DFT results

| Formula | System | Theory | Remark | Result |
|---|---|---|---|---|
| amorphous HfO2 with 6.7 F per nm² | C atom (bonded to H and 2 C) of intact adsorbed acetylacetone (enol), coverage 0.84 per nm² | r2SCAN+rVV10 | one small patch, and a learned potential made the glass; the surface is metastable, as it has a lower form | r(C-H) 1.08 Å; lower end of the C–C bond-length range 1.38 Å; longest C–C bond 1.41 Å; z coordinate relative to the highest non-hydrogen atom of the slab without adsorbate 0.0 Å |
| α-cristobalite SiO$_{2}$(101) with 4.9 Q³ silanols/nm² | C atom (in C4H9O2Sb; bonded to H, O and C) of the adsorbed product of the step O-Sb(OEt)2* + H → O-Sb(OEt)(OCHMe)* + H2 (earlier: Sb(OEt)3 binds at O-H and loses OEt as EtOH), 0.61 nm⁻² coverage | r2SCAN+rVV10 | the product may have lower forms | r(C-H) 1.08 Å; r(C-O) 1.36 Å; length of the C–C bond 1.48 Å; z coordinate relative to the highest non-hydrogen atom of the slab without adsorbate 1.7 Å |
| fluorinated bixbyite Y$_{2}$O$_{3}$(111) at a bridging F coverage of 3.1 nm⁻² | C atom (in C5H7O2; bonded to H and 2 C) of reacted acetylacetone (enol) (split into C5H7O2 (on Y) and H (on O)), 0.52 nm⁻² coverage | r2SCAN+rVV10 | other products may be lower | r(C-H) 1.08 Å; lower end of the C–C bond-length range 1.39 Å; longest C–C bond 1.41 Å; z coordinate relative to the highest non-hydrogen atom of the slab without adsorbate 2.1 Å |
| adsorbate-free Co(0001) | C atom (bonded to H and 2 C, and to Co of the surface; C-C 1.43 to 1.44 Å, C-surface Co 2.02 Å; one of 2 alike) of intact adsorbed PhSH, 1.19 nm⁻² coverage | r2SCAN+rVV10 | at best metastable, as a reacted form is lower | r(C-H) 1.08 Å; z coordinate relative to the highest non-hydrogen atom of the slab without adsorbate 2.1 Å |
| bare Mo(110) | C atom (bonded to H, 2 C and Mo; one of 4 alike) of intact adsorbed Mo(C6H6)2, coverage 0.89 per nm² | r2SCAN+rVV10 | partly dissociated, with a bond stretched by over 18% | r(C-H) 1.09 Å; lower end of the C–C bond-length range 1.45 Å; longest C–C bond 1.50 Å; r(C-Mo) 2.37 Å; z coordinate relative to the highest non-hydrogen atom of the slab without adsorbate 2.6 Å |
| β-Si$_{3}$N$_{4}$(0001) slab terminated by 6.0 NH$_{2}$ and 6.0 NH per square nanometer of surface | C atom (in a molecule with no bond to the surface; bonded to H, 2 C and Hf; one of 8 alike) of intact adsorbed Hf(MeCp)2Me(OMe), 0.67 nm⁻² coverage | r2SCAN+rVV10 | - | r(C-H) 1.08 Å; lower end of the C–C bond-length range 1.41 Å; longest C–C bond 1.42 Å; r(C-Hf) 2.50 Å; z coordinate relative to the highest non-hydrogen atom of the slab without adsorbate 4.0 Å |
| clean (100) surface of TiN | C atom (bonded to 3 H and F) of intact adsorbed CH3F, 0.86 nm⁻² coverage | r2SCAN+rVV10 | - | r(C-H) 1.09 Å; r(C-F) 1.41 Å; z coordinate relative to the highest non-hydrogen atom of the slab without adsorbate 3.0 Å |
| bare Rh(111) | C atom (in a molecule with no bond to the surface; bonded to H, N and 2 C; one of 2 alike) of intact adsorbed SiH3(NiPr2), coverage 1.01 per nm² | r2SCAN+rVV10 | at best metastable, as a reacted form is lower | r(C-H) 1.11 Å; r(C-N) 1.47 Å; length of the C–C bond 1.52 Å; z coordinate relative to the highest non-hydrogen atom of the slab without adsorbate 3.3 Å |